Q: What does DFT (r2SCAN) give for an extra Pd atom in amorphous Ru37Ta37N26 (relaxed from the largest voids, mean over sites) (remark: this method missed its lab check; a learned potential made the glass; single hops understate the barrier to diffusion)?
A: The barrier of the easiest single hop is 1.68 eV and the solution energy at the easiest hop's saddle (against bulk Pd) is 2.54 eV.

Q: What does DFT (r2SCAN) give for an B atom inserted into amorphous Ni55W45 (atom relaxed after insertion at the largest voids, unweighted mean over sites) (remark: this method missed its lab check; a learned potential made the glass; single hops understate the barrier to diffusion)?
A: The barrier of the easiest single hop is 1.37 eV.

Q: What does DFT (r2SCAN) give for an In atom inserted into amorphous Ru37Ta37N26 (atom relaxed after insertion at the largest voids, unweighted mean over sites) (remark: this method missed its lab check; a learned potential made the glass; single hops understate the barrier to diffusion)?
A: The barrier of the easiest single hop is 1.80 eV and the solution energy at the easiest hop's saddle (against bulk In) is 3.64 eV.

Q: What does DFT (r2SCAN) give for an Re atom inserted into amorphous Ru50Zr50 (atom relaxed after insertion at the largest voids, unweighted mean over sites) (remark: this method missed its lab check; a learned potential made the glass; single hops understate the barrier to diffusion)?
A: The barrier of the easiest single hop is 1.05 eV.